DFT results

* tetragonal ZrNbSb (I4/mmm, No. 139), (0 0 1)-oriented surface, slab thickness = 22.3 Å: r²SCAN surface energy 1.02 J/m²
* Ni5Sn (R32), neutral Ni vacancy (next to 10 Ni and 2 Sn), 24-atom cell: PBEsol+DMFT largest lasting moment of a d shell in the paramagnet 0.274 μB, largest instantaneous moment of a d shell 1.025 μB
* hexagonal La6IrTe2 (P-62m, No. 189): MACE-MPA-0 (machine-learned potential) formation energy -0.91 eV per atom
* trigonal Rb4AlIn3Bi4H4 (P3m1, No. 156): HSE volume 30.7 Å³ per atom
* HfNAt, P substituting for N in a sheet, 1 in 8: DFT-LDA (remark: doubtful) electron affinity 4.39 eV
* Ta2AlC MAX phase (P6_3/mmc, No. 194): GGA-PBEsol density of states within about 0.4 eV of the Fermi level 0.320 states/eV per atom
* triclinic Mg4Si4SeO11 (P1, No. 1), mid pair: AM05 calculated gap between filled and empty levels 2.749 eV
* monoclinic Al4Se3STe2 (Cm, No. 8): r²SCAN mean distance from Se to its 3 nearest neighbours 2.434 Å, mean distance from S to its 3 nearest neighbours 2.306 Å
* tetragonal HfNb2VC4 (I4/mmm, No. 139): HSE density of states within about 0.2 eV of the Fermi level 0.305 states/eV per atom
* B2 RhZn, (1 1 0)-oriented surface, slab thickness = 6.3 Å: GGA-PBEsol density of states within about 0.2 eV of the Fermi level 1.022 states/eV per atom
* Y4CN (Imma), (110) surface, 10.0 Å film: DFT-LDA density of states within about 0.2 eV of the Fermi level 0.921 states/eV per atom
* orthorhombic WSnS4 (Pmmn, No. 59), ultrathin sheet, 4-layer: vdW-DF3-opt1 work function 6.09 eV
* orthorhombic ordered Zn0.25Cd0.75Se (Amm2, No. 38): GGA-PBEsol volume 27.9 Å³ per atom
* monoclinic Ta2MoW2CrN6 (C2/m, No. 12): r²SCAN density of states within about 0.4 eV of the Fermi level 0.386 states/eV per atom, energy of mixing from Ta2Mo3CrN6 and Ta2W3CrN6 in the C2/m structure 3.668 meV/atom
* rhombohedral MgY2GeO6 (R-3, No. 148), (11-20)-oriented surface, slab thickness = 8.1 Å: SevenNet-0 (machine-learned potential) surface energy 1.02 J/m²
* monoclinic Fe2IrRh6 (C2/m, No. 12), (0 0 1)-oriented surface, slab thickness = 6.4 Å: GGA-PBEsol surface energy 2.49 J/m²
* cubic CeNiBi (F-43m, No. 216): GGA-PBEsol volume 22.9 Å³ per atom
* tetragonal TiNi9Sb2 (P4/mmm, No. 123), neutral Sb-on-Ti antisite defect, 48-atom supercell: r²SCAN mean outward shift of the defect site's first shell of neighbours 0.050 Å, largest shift of a host atom 0.054 Å
* tetragonal Mg2ZnO3 (P4_2/mmc, No. 131): HSE calculated widest gap near the Fermi level 3.726 eV, calculated gap between filled and empty levels 3.726 eV
* tetragonal VPd9Al2 (P4/mmm, No. 123), Co-on-Pd substitution (site 1 of 4), 1 out of 36: r²SCAN density of states within about 0.4 eV of the Fermi level 0.578 states/eV per atom, spin polarisation near the Fermi level 11.68 %, net spin moment of the cell 5.088 μB, largest spin moment on one atom 2.175 μB
* orthorhombic Ga3Al3As4Sb2 (Pmm2, No. 25): GGA-PBEsol calculated widest gap near the Fermi level 0.424 eV, calculated gap between filled and empty levels 0.424 eV
* Bi4Sb2SeTe8, neutral Se-on-Sb antisite in a sheet, 30-atom cell: GGA-PBEsol (remark: doubtful) work function 4.86 eV
* CoCr2O4 (I41/amd): r²SCAN largest spin moment on one atom 2.846 μB
* monoclinic RhTeBr (P2_1/m, No. 11), ultrathin sheet, 1L nanosheet: HSE12s ionization energy 6.59 eV
* orthorhombic TaWSe3Te (Imm2, No. 44), neutral Se-on-Te antisite defect, 24-atom supercell: HSE density of states within about 0.4 eV of the Fermi level 0.324 states/eV per atom
* tetragonal MgY2Ag (P4/mmm, No. 123), (1 1 0)-oriented surface, slab thickness = 5.2 Å: HSE calculated band gap 0.00 eV
* hexagonal Y4SnC2Bi (P-6m2, No. 187), neutral C vacancy, 32-atom supercell: r²SCAN mean outward shift of the defect site's first shell of neighbours 0.091 Å, largest shift of a host atom 0.206 Å
* NbW3Se5Te3 (Cm), neutral Se vacancy (site 1 of 5), 24-atom cell: r2SCAN-L density of states within about 0.4 eV of the Fermi level 0.300 states/eV per atom
* orthorhombic LiMgInO3 (Imm2, No. 44): SevenNet-0+D3(BJ) (machine-learned potential) lowest optical phonon at the zone centre (negative if imaginary) 170.3 cm⁻¹
* Y3AgCu2 (P4/mmm), (110) surface, 4.9 Å film: GGA-PBEsol work function 3.20 eV
* orthorhombic NiCu5 (Amm2, No. 38), (0 1 0)-oriented surface, slab thickness = 5.0 Å: r²SCAN density of states within about 0.2 eV of the Fermi level 0.453 states/eV per atom
* monoclinic HfZrAl3 (C2, No. 5): r²SCAN formation energy -0.53 eV per atom